First-principles data

| formula | case | theory | remark | result |
|---|---|---|---|---|
| As substituting for Si at the coincidence interface of Si-terminated CoSi2(111) with N-terminated WC-type TaN(0001) | one solute atom per 0.86 nm², matched at 7:12 surface cells, rotated by 10.9°, TaN strained by -2.2% and -2.2% | r2SCAN meta-GGA | not checked against measurements; an idealized interface, with no sites tried inside the TaN; a lower structure may exist; the clean interface may be only metastable; the conductor would break within itself first; the fracture surfaces are metastable | substitutional-solute segregation energy to the CoSi2 fracture surface from bulk CoSi2 (negative for favorable segregation) -1.47 eV |
| atom of carbon in place of silicon at the coincidence boundary between (0001)-oriented ruthenium and the Si-terminated (111) face of CoSi2 | 1 solute per 0.86 nm², 7:13 surface unit cell match, twist angle 5.2°, Ru strain 2% and 2% | r2SCAN meta-GGA | not checked against measurements; an idealized interface, with no sites tried inside the Ru; the conductor would break within itself first | free-surface segregation energy from a substitutional site in bulk CoSi2 (negative if bound) (solute on the Ru fracture surface) -1.87 eV |
| Si substituting for Co at the coincidence interface of Si-terminated CoSi2(111) with N-terminated wurtzite AlN(000-1) | one antisite atom per 1.10 nm², 9:13 coincidence of surface cells, 13.9° rotation, AlN strained by 0.7% and 0.7% | r2SCAN meta-GGA | not checked against measurements; an idealized interface, with no sites tried inside the AlN; the conductor would break within itself first; includes a transfer of charge that parted faces wouldn't have | free-surface segregation energy from a substitutional site in bulk CoSi2 (negative if bound) (antisite atom on the AlN fracture surface) -3.94 eV |
| As_Si substitutional defect at the coincidence-site-lattice interface of Si-terminated CoSi2(111) with β-phase Si3N4(0001) | solute coverage 1 atom per 0.49 nm², 4:1 coincidence cell, 0° rotation, Si3N4 strained -1.2% and -1.2% | r2SCAN meta-GGA | not checked against measurements; an idealized interface, with no sites tried inside the Si3N4; the fracture surfaces are metastable | substitutional-solute segregation energy to the CoSi2 fracture surface from bulk CoSi2 (negative for favorable segregation) -1.50 eV |